Q: What does r²SCAN+SOC give for neutral tantalum on the niobium site (TaNb) (next to 4 Mo and 4 Nb) in TaNb2Mo3 [Pmma, orthorhombic] (supercell size: 24 atoms, reference: pure elements) (remark: doubtful: it includes the strain energy of another functional's geometry)?
A: The formation energy is -0.05 eV.

Task: estimate the DFT-r2SCAN result for a neutral Zn-on-S antisite (next to 1 Cd, 2 Hg and 1 Zn) in CdHgZnS3 [Pmm2] (24-atom cell, from the pure elements).
Answer: formation energy 3.47 eV

Task: estimate the DFT-HSE06 result for a neutral fluorine vacancy defect (VF) in RaSnF6 [R-3, rhombohedral] (supercell size: 24 atoms, reference: pure elements).
Answer: formation energy 4.79 eV

Q: What does MACE-MPA-0 (machine-learned potential) give for a neutral S vacancy in NiTeS2 [R-3m] (28-atom cell, from the pure elements)?
A: The formation energy is -0.05 eV.

Task: estimate the AM05 result for a neutral tin vacancy defect (VSn) in MgSnC2O6 [R-3, rhombohedral] (supercell size: 40 atoms, reference: pure elements) (remark: doubtful: it includes the strain energy of another functional's geometry).
Answer: formation energy 2.22 eV

Q: What does r²SCAN+D3(BJ) give for a neutral calcium vacancy defect (VCa) (5-fold site) in Ca5P3H [P63/mcm, hexagonal] (supercell size: 36 atoms, reference: pure elements)?
A: The formation energy is 4.20 eV.

Q: What does SOGGA11 give for a neutral hydrogen interstitial defect (H_i) in LaRuRhAs2 [I-4m2, tetragonal] (supercell size: 25 atoms, reference: pure elements) (remark: doubtful: it includes the strain energy of another functional's geometry)?
A: The formation energy is 0.51 eV.

Q: What does DFT-PBEsol give for a neutral hydrogen interstitial defect (H_i) in Nb4Ru [P-1, triclinic] (35-atom host supercell, Ru-rich regime)?
A: The formation energy is -0.23 eV.

Task: estimate the SCAN+rVV10 result for neutral interstitial antimony (Sb_i) in BaMoSbO6 [P312, trigonal] (supercell size: 27 atoms, reference: pure elements) (remark: doubtful: it includes the strain energy of another functional's geometry).
Answer: formation energy 4.61 eV

Task: estimate the r²SCAN+SOC result for a neutral hafnium vacancy defect (VHf) (next to 3 C and 3 N) in Hf2TaC2N [P3m1, trigonal] (supercell size: 54 atoms, reference: pure elements) (remark: doubtful: it includes the strain energy of another functional's geometry).
Answer: formation energy 4.35 eV

Q: What does r²SCAN+D3(BJ)-ATM give for neutral interstitial scandium (Sc_i) in Sc2Ga2GeO8 [C2/m, monoclinic] (supercell size: 26 atoms, reference: pure elements)?
A: The formation energy is -1.24 eV.

Task: estimate the PET-OMAD-S (machine-learned potential) result for neutral hafnium on the titanium site (HfTi) (3-fold site) in ordered Hf0.5Ti1.5C [P63/mmc, hexagonal] (supercell size: 48 atoms, reference: pure elements).
Answer: formation energy 0.17 eV

Task: estimate the PET-OMat-S (machine-learned potential) result for a neutral gallium vacancy defect (VGa) (site 2 of 2) in Ga2AlSb3 [P63mc, hexagonal] (supercell size: 36 atoms, reference: pure elements).
Answer: formation energy 2.11 eV

Task: estimate the DFT-PBEsol result for a neutral Ag vacancy in Pd2AgZn [P4/mmm] (32-atom cell, from the pure elements).
Answer: formation energy 1.61 eV

Q: What does DFT-HSE06 give for a neutral oxygen vacancy defect (VO) (site 1 of 3) in barium bismuth oxyborate [P-1, triclinic] (supercell size: 28 atoms, reference: pure elements)?
A: The formation energy is 5.69 eV.

Q: What does DFT-HSE06 give for a neutral Y vacancy in CaY2Cu2Al7 [C2/m] (36-atom cell, from the pure elements) (remark: doubtful: it includes the strain energy of another functional's geometry)?
A: The formation energy is 2.92 eV.

Task: estimate the r²SCAN+SOC result for a neutral rhodium vacancy defect (VRh) in La3Rh2 [R-3, rhombohedral] (30-atom host supercell, Rh-rich regime) (remark: doubtful: it includes the strain energy of another functional's geometry).
Answer: formation energy 1.69 eV

Task: estimate the MACE-MPA-0+D3(BJ) (machine-learned potential) result for a neutral copper vacancy defect (VCu) in CsNa2CuO2 [I4/mmm, tetragonal] (supercell size: 30 atoms, reference: pure elements).
Answer: formation energy 1.13 eV

Q: What does PET-OMat-S (machine-learned potential) give for a neutral magnesium vacancy defect (VMg) (site 1 of 7) in Mg14NiSn [Amm2, orthorhombic] (supercell size: 32 atoms, reference: pure elements)?
A: The formation energy is 0.79 eV.

Task: estimate the PET-OMAD-S (machine-learned potential) result for a neutral copper vacancy defect (VCu) (site 1 of 3) in MgCu9In2 [C2/m, monoclinic] (supercell size: 36 atoms, reference: pure elements).
Answer: formation energy 0.48 eV

Task: estimate the r²SCAN+SOC result for a neutral barium vacancy defect (VBa) (site 1 of 2) in Ba2IrO6 [P63mc, hexagonal] (supercell size: 54 atoms, reference: pure elements) (remark: doubtful: it includes the strain energy of another functional's geometry).
Answer: formation energy 9.19 eV

Q: What does PET-OMAD-S (machine-learned potential) give for neutral silicon on the molybdenum site (SiMo) in MoSi2C3 [P63mc, hexagonal] (supercell size: 48 atoms, reference: pure elements)?
A: The formation energy is -0.81 eV.

Q: What does vdW-DF-cx give for neutral manganese on the iridium site (MnIr) (site 2 of 2) in Ti2MnIr2NiAl2 [P-4m2, tetragonal] (supercell size: 32 atoms, reference: pure elements) (remark: doubtful: it includes the strain energy of another functional's geometry)?
A: The formation energy is 1.76 eV.

Task: estimate the SevenNet-0 (machine-learned potential) result for a neutral gallium vacancy defect (VGa) in Mg3Pd2AuGa3 [P-62m, hexagonal] (supercell size: 27 atoms, reference: pure elements).
Answer: formation energy 0.89 eV